First-principles data

a-GaZnO (Ga:Zn = 1:5), Zn atom (neighbours O at 1.95, 1.96 and 1.99 Å; nearest metal Zn at 2.86 Å; 1.92 Å from the defect) at an O vacancy (charge +1; the missing O was bonded to 1 Ga and 3 Zn; nearest metals Ga at 1.7 Å, Zn at 1.9 Å, Zn at 2.2 Å, Zn at 2.7 Å and Zn at 3.3 Å); HSE06 on r2SCAN geometries (remark: a learned potential made the glass; the structure isn't a minimum in HSE06; this form is never the stable one in HSE06); s-orbital spin population in the atom's PAW sphere: 0.041 electrons; on-site p spin magnetisation within the PAW radius: 0.047 electrons; spin-up minus spin-down d occupation in the atom's PAW sphere: 0.007 electrons
amorphous InGaZnO$_4$ generated with a cooling rate of 270 K/ps, In atom (neighbours O at 2.07, 2.07, 2.07, 2.18 and 2.25 Å; nearest metal Ga at 2.96 Å; 6.23 Å from the defect) at an O vacancy holding one H (charge 0; as H on metal; the missing O was bonded to 2 In and 2 Zn; nearest metals Zn at 1.7 Å, Zn at 1.7 Å, In at 2.7 Å, Ga at 3.0 Å and In at 3.2 Å); DFT (r2SCAN) (remark: a learned potential made the glass; the structure isn't a minimum in HSE06; it may ionize in a larger cell; this form is never the stable one in HSE06); s-orbital spin population in the atom's PAW sphere: 0.003 electrons; on-site p spin magnetisation within the PAW radius: 0.001 electrons; spin-up minus spin-down d occupation in the atom's PAW sphere: 0.001 electrons
amorphous phase of In-Ga-Zn-O with 1:3:6 cation stoichiometry, Zn atom (neighbours O at 1.89, 1.93, 2.01 and 2.05 Å; nearest metal In at 3.08 Å; 4.38 Å from the defect) at an O vacancy (charge +1; the missing O was bonded to 1 Ga and 3 Zn; nearest metals Ga at 1.7 Å, Zn at 2.1 Å, Zn at 2.4 Å, Zn at 2.7 Å and Zn at 3.3 Å); HSE06 on r2SCAN geometries (remark: a learned potential made the glass; this form is never the stable one in HSE06); s-orbital spin population in the atom's PAW sphere: 0.005 electrons; on-site p spin magnetisation within the PAW radius: 0.004 electrons; spin-up minus spin-down d occupation in the atom's PAW sphere: 0.001 electrons
amorphous phase of In-Ga-Zn-O with 1:3:2 cation stoichiometry, Zn atom (neighbours O at 1.88, 1.92 and 2.03 Å; nearest metal Ga at 2.85 Å; 2.11 Å from the defect) at an O vacancy (charge +1; the missing O was bonded to 2 In and 2 Zn; nearest metals In at 2.0 Å, Zn at 2.1 Å, Zn at 2.3 Å, In at 2.8 Å and Zn at 3.2 Å); LAK on r2SCAN geometries (remark: a learned potential made the glass; this form is never the stable one in HSE06); s-orbital spin population in the atom's PAW sphere: 0.009 electrons; on-site p spin magnetisation within the PAW radius: 0.016 electrons; spin-up minus spin-down d occupation in the atom's PAW sphere: 0.012 electrons
amorphous phase of In-Ga-Zn-O with 3:2:1 cation stoichiometry, Ga atom (neighbours O at 1.82, 1.87 and 1.94 Å; nearest metal Zn at 2.80 Å; 2.2 Å from the defect) with the most spin in its sphere at an O vacancy (charge +1; the missing O was bonded to 1 In and 2 Ga; nearest metals In at 2.1 Å, Ga at 2.2 Å, Ga at 2.4 Å, Ga at 3.2 Å and In at 3.8 Å); LAK on r2SCAN geometries (remark: a learned potential made the glass; this form is never the stable one in HSE06); s-orbital spin population in the atom's PAW sphere: 0.165 electrons; on-site p spin magnetisation within the PAW radius: 0.125 electrons; spin-up minus spin-down d occupation in the atom's PAW sphere: -0.004 electrons
amorphous phase of In-Ga-Zn-O with 4:2:3 cation stoichiometry, O atom (neighbours Zn at 1.89 Å (which has 4 O), Zn at 1.96 Å (4 O), In at 2.19 Å (6 O), In at 2.39 Å (6 O); 2.31 Å from the defect) with the most spin in its sphere at interstitial H (charge 0; as H on metal; nearest metals Zn at 1.8 Å, In at 2.0 Å, Zn at 3.1 Å, In at 3.1 Å and Zn at 3.1 Å); HSE06 on r2SCAN geometries (remark: a learned potential made the glass; the structure isn't a minimum in HSE06; this form is never the stable one in HSE06); s-orbital spin population in the atom's PAW sphere: 0.006 electrons; on-site p spin magnetisation within the PAW radius: 0.236 electrons
a-GaZnO (Ga:Zn = 1:1), Zn atom (neighbours O at 1.92, 1.99 and 2.04 Å; nearest metal Ga at 2.54 Å; 1.7 Å from the defect) at an O vacancy holding one H (charge 0; as H on metal; the missing O was bonded to 1 Ga and 2 Zn; nearest metals Ga at 1.6 Å, Zn at 1.7 Å, Zn at 2.3 Å, Ga at 3.2 Å and Ga at 3.4 Å); HSE06 on r2SCAN geometries (remark: a learned potential made the glass; this form is never the stable one in HSE06); s-orbital spin population in the atom's PAW sphere: 0.084 electrons; on-site p spin magnetisation within the PAW radius: 0.074 electrons; spin-up minus spin-down d occupation in the atom's PAW sphere: 0.006 electrons
a-InGaO (In:Ga = 2:1), In atom (neighbours O at 2.12, 2.12, 2.13, 2.21 and 2.21 Å; nearest metal In at 3.15 Å; 2.12 Å from the defect) at an O vacancy (charge +1; the missing O was bonded to 2 In and 1 Ga; nearest metals In at 1.8 Å, In at 2.1 Å, Ga at 2.6 Å, Ga at 3.2 Å and Ga at 3.4 Å); LAK on r2SCAN geometries (remark: a learned potential made the glass; this form is never the stable one in HSE06); s-orbital spin population in the atom's PAW sphere: 0.013 electrons; on-site p spin magnetisation within the PAW radius: 0.023 electrons; spin-up minus spin-down d occupation in the atom's PAW sphere: 0.012 electrons
amorphous phase of In-Ga-Zn-O with 2:1:3 cation stoichiometry, O atom (neighbours Ga at 1.84 Å (which has 3 O), Zn at 2.00 Å (4 O), In at 2.40 Å (5 O), In at 2.46 Å (6 O); 2.54 Å from the defect) at an O vacancy (charge +1; the missing O was bonded to 1 Ga and 3 Zn; nearest metals Ga at 1.8 Å, Zn at 1.9 Å, Zn at 2.4 Å, Zn at 2.4 Å and Zn at 3.3 Å); DFT (r2SCAN) (remark: a learned potential made the glass; it may ionize in a larger cell; this form is never the stable one in HSE06); s-orbital spin population in the atom's PAW sphere: 0.004 electrons; on-site p spin magnetisation within the PAW radius: 0.050 electrons
a-InGaO (In:Ga = 1:2), Ga atom (neighbours O at 1.87, 1.88, 1.90, 1.96 and 2.12 Å; nearest metal Ga at 2.93 Å; 2.51 Å from the defect) at interstitial H (charge 0; as H on metal; nearest metals Ga at 2.1 Å, Ga at 2.5 Å, In at 2.5 Å, Ga at 2.6 Å and Ga at 3.1 Å); DFT (r2SCAN) (remark: a learned potential made the glass; this form is never the stable one in HSE06); s-orbital spin population in the atom's PAW sphere: -0.002 electrons; on-site p spin magnetisation within the PAW radius: -0.003 electrons; spin-up minus spin-down d occupation in the atom's PAW sphere: 0.001 electrons
amorphous phase of In-Ga-Zn-O with 3:1:1 cation stoichiometry, O atom (neighbours Ga at 1.90 Å (which has 4 O), In at 2.27 Å (6 O), In at 2.37 Å (4 O), In at 2.40 Å (5 O); 3.03 Å from the defect) at an O vacancy (charge +1; the missing O was bonded to 3 In and 1 Ga; nearest metals In at 1.9 Å, Ga at 2.0 Å, In at 2.7 Å, In at 2.7 Å and In at 3.6 Å); HSE06 on r2SCAN geometries (remark: a learned potential made the glass; this form is never the stable one in HSE06); s-orbital spin population in the atom's PAW sphere: 0.007 electrons; on-site p spin magnetisation within the PAW radius: 0.057 electrons
amorphous phase of In-Ga-Zn-O with 2:3:1 cation stoichiometry, In atom (neighbours O at 2.08, 2.09, 2.11, 2.16 and 2.17 Å; nearest metal Ga at 3.10 Å; 4.34 Å from the defect) at an O vacancy (charge +1; the missing O was bonded to 2 In and 1 Ga; nearest metals Ga at 1.8 Å, In at 2.5 Å, In at 2.5 Å, Zn at 2.9 Å and Ga at 3.0 Å); LAK on r2SCAN geometries (remark: a learned potential made the glass; it may ionize in a larger cell; this form is never the stable one in HSE06); s-orbital spin population in the atom's PAW sphere: 0.004 electrons; on-site p spin magnetisation within the PAW radius: 0.001 electrons; spin-up minus spin-down d occupation in the atom's PAW sphere: 0.000 electrons
amorphous phase of In-Ga-Zn-O with 1:2:1 cation stoichiometry, In atom (neighbours O at 2.07, 2.07, 2.13, 2.22, 2.40 and 2.47 Å; nearest metal Ga at 3.11 Å; 4.64 Å from the defect) at an O vacancy (charge +1; the missing O was bonded to 1 In and 2 Ga; nearest metals Ga at 1.6 Å, Ga at 2.8 Å, In at 2.8 Å, In at 2.9 Å and Zn at 3.2 Å); LAK on r2SCAN geometries (remark: a learned potential made the glass; this form is never the stable one in HSE06); s-orbital spin population in the atom's PAW sphere: 0.004 electrons; on-site p spin magnetisation within the PAW radius: 0.000 electrons; spin-up minus spin-down d occupation in the atom's PAW sphere: 0.000 electrons
a-InGaO (In:Ga = 1:5), Ga atom (neighbours O at 1.88, 1.89, 1.94, 1.98 and 1.99 Å; nearest metal Ga at 2.80 Å; 2.9 Å from the defect) at interstitial H (charge 0; as H on metal; nearest metals Ga at 2.1 Å, Ga at 2.2 Å, Ga at 2.9 Å, Ga at 2.9 Å and In at 3.1 Å); HSE06 on r2SCAN geometries (remark: a learned potential made the glass; the structure isn't a minimum in HSE06; this form is never the stable one in HSE06); s-orbital spin population in the atom's PAW sphere: -0.001 electrons; on-site p spin magnetisation within the PAW radius: -0.002 electrons; spin-up minus spin-down d occupation in the atom's PAW sphere: 0.001 electrons
amorphous In-Ga-Zn oxide (In:Ga:Zn = 4:1:1), O atom (neighbours In at 2.11 Å (which has 4 O), In at 2.14 Å (5 O), In at 2.29 Å (6 O), In at 2.37 Å (6 O); 2.54 Å from the defect) at an O vacancy (charge +1; the missing O was bonded to 4 In; nearest metals In at 2.2 Å, In at 2.3 Å, In at 2.5 Å, In at 2.7 Å and Ga at 3.3 Å); HSE06 on r2SCAN geometries (remark: a learned potential made the glass; it may ionize in a larger cell; this form is never the stable one in HSE06); s-orbital spin population in the atom's PAW sphere: 0.008 electrons; on-site p spin magnetisation within the PAW radius: 0.045 electrons
a-GaZnO (Ga:Zn = 1:2), Zn atom (neighbours O at 1.94, 1.96 and 1.97 Å; nearest metal Zn at 2.67 Å; 1.73 Å from the defect) at an O vacancy (charge +1; the missing O was bonded to 4 Zn; nearest metals Zn at 1.7 Å, Zn at 1.7 Å, Zn at 2.2 Å, Zn at 3.2 Å and Zn at 3.3 Å); LAK on r2SCAN geometries (remark: a learned potential made the glass; the structure isn't a minimum in HSE06; this form is never the stable one in HSE06); s-orbital spin population in the atom's PAW sphere: 0.056 electrons; on-site p spin magnetisation within the PAW radius: 0.062 electrons; spin-up minus spin-down d occupation in the atom's PAW sphere: 0.009 electrons
amorphous Ga2O3, Ga atom (neighbours O at 1.78, 1.88 and 1.93 Å; nearest metal Ga at 2.97 Å; 1.7 Å from the defect) with the most spin in its sphere at an O vacancy (charge +1; the missing O was bonded to 4 Ga; nearest metals Ga at 1.7 Å, Ga at 2.1 Å, Ga at 2.2 Å, Ga at 2.3 Å and Ga at 3.3 Å); LAK on r2SCAN geometries (remark: a learned potential made the glass; this form is never the stable one in HSE06); s-orbital spin population in the atom's PAW sphere: 0.140 electrons; on-site p spin magnetisation within the PAW radius: 0.124 electrons; spin-up minus spin-down d occupation in the atom's PAW sphere: 0.001 electrons
amorphous In-Zn oxide (In:Zn = 1:5), O atom (neighbours Zn at 1.96 Å (which has 4 O), Zn at 1.98 Å (4 O), Zn at 1.99 Å (4 O), In at 2.21 Å (4 O); 3.1 Å from the defect) at an O vacancy (charge +1; the missing O was bonded to 1 In and 3 Zn; nearest metals Zn at 2.0 Å, In at 2.0 Å, Zn at 2.3 Å, Zn at 2.4 Å and Zn at 3.6 Å); LAK on r2SCAN geometries (remark: a learned potential made the glass; this form is never the stable one in HSE06); s-orbital spin population in the atom's PAW sphere: 0.004 electrons; on-site p spin magnetisation within the PAW radius: 0.046 electrons
amorphous phase of In-Ga-Zn-O with 2:1:1 cation stoichiometry, In atom (neighbours O at 2.09, 2.10, 2.16, 2.19 and 2.23 Å; nearest metal In at 3.12 Å; 4.32 Å from the defect) at an O vacancy (charge +1; the missing O was bonded to 3 In; nearest metals In at 1.8 Å, In at 2.1 Å, In at 2.3 Å, In at 3.1 Å and Ga at 3.3 Å); DFT (r2SCAN) (remark: a learned potential made the glass; it may ionize in a larger cell; this form is never the stable one in HSE06); s-orbital spin population in the atom's PAW sphere: 0.006 electrons; on-site p spin magnetisation within the PAW radius: 0.002 electrons; spin-up minus spin-down d occupation in the atom's PAW sphere: 0.000 electrons
amorphous phase of In-Ga-Zn-O with 1:1:2 cation stoichiometry, O atom (neighbours Ga at 1.85 Å (which has 4 O), Zn at 2.05 Å (4 O), Zn at 2.07 Å (5 O), In at 2.23 Å (6 O); 2.41 Å from the defect) at interstitial H (charge 0; as H on metal; nearest metals Zn at 1.7 Å, Ga at 2.0 Å, Zn at 2.3 Å, Ga at 2.5 Å and Ga at 3.4 Å); LAK on r2SCAN geometries (remark: a learned potential made the glass; the structure isn't a minimum in HSE06; this form is never the stable one in HSE06); s-orbital spin population in the atom's PAW sphere: 0.004 electrons; on-site p spin magnetisation within the PAW radius: 0.085 electrons
a-InGaO (In:Ga = 1:1), In atom (neighbours O at 2.03, 2.06, 2.06 and 2.09 Å; nearest metal Ga at 3.25 Å; 2.54 Å from the defect) at interstitial H (charge 0; as H on metal; nearest metals In at 1.9 Å, Ga at 2.3 Å, In at 2.5 Å, Ga at 2.9 Å and In at 3.1 Å); DFT (r2SCAN) (remark: a learned potential made the glass; the structure isn't a minimum in HSE06; this form is never the stable one in HSE06); s-orbital spin population in the atom's PAW sphere: -0.004 electrons; on-site p spin magnetisation within the PAW radius: -0.004 electrons; spin-up minus spin-down d occupation in the atom's PAW sphere: 0.000 electrons
amorphous phase of In-Ga-Zn-O with 1:1:4 cation stoichiometry, Zn atom (neighbours O at 1.97, 2.04 and 2.06 Å; nearest metal Zn at 2.74 Å; 1.7 Å from the defect) with the most spin in its sphere at an O vacancy (charge +1; the missing O was bonded to 1 In and 3 Zn; nearest metals Zn at 1.7 Å, Zn at 1.7 Å, Zn at 1.9 Å, In at 2.4 Å and Ga at 3.6 Å); LAK on r2SCAN geometries (remark: a learned potential made the glass; this form is never the stable one in HSE06); s-orbital spin population in the atom's PAW sphere: 0.066 electrons; on-site p spin magnetisation within the PAW radius: 0.046 electrons; spin-up minus spin-down d occupation in the atom's PAW sphere: -0.003 electrons
amorphous Ga-Zn oxide (Ga:Zn = 2:1), O atom (neighbours Ga at 1.84 Å (which has 3 O), Ga at 1.88 Å (4 O), Zn at 1.97 Å (4 O); 2.86 Å from the defect) at an O vacancy holding one H (charge 0; as H on metal; the missing O was bonded to 3 Ga; nearest metals Ga at 1.7 Å, Ga at 1.9 Å, Ga at 2.2 Å, Zn at 3.1 Å and Ga at 3.1 Å); DFT (r2SCAN) (remark: a learned potential made the glass; this form is never the stable one in HSE06); s-orbital spin population in the atom's PAW sphere: 0.007 electrons; on-site p spin magnetisation within the PAW radius: 0.067 electrons
a-InZnO (In:Zn = 1:3), In atom (neighbours O at 2.10, 2.16, 2.20, 2.21, 2.35 and 2.52 Å; nearest metal Zn at 3.12 Å; 4.36 Å from the defect) at an O vacancy (charge +1; the missing O was bonded to 1 In and 3 Zn; nearest metals Zn at 1.9 Å, Zn at 2.0 Å, Zn at 2.4 Å, In at 2.6 Å and Zn at 3.1 Å); HSE06 on r2SCAN geometries (remark: a learned potential made the glass; it may ionize in a larger cell; this form is never the stable one in HSE06); s-orbital spin population in the atom's PAW sphere: 0.004 electrons; on-site p spin magnetisation within the PAW radius: 0.000 electrons; spin-up minus spin-down d occupation in the atom's PAW sphere: 0.000 electrons